First-principles data

Calculations on a vacancy on an As site with Cl incorporated, near the interface of Al₂O₃ on In₀.₅Ga₀.₅As(001) with As termination (1.1 Å deep in In₀.₅Ga₀.₅As, interface 1, top As-terminated In₀.₅Ga₀.₅As(001)/Al₂O₃ interface) with HISS (remark: one site in one model; a metastable level in HSE06; the glass itself may hold the carrier; includes a wider rearrangement of the stack; its depth differs with its charge; the same calculation in HSE06 missed its lab check) yield a +1/0 CTL relative to the In₀.₅Ga₀.₅As VBM of 0.77 eV.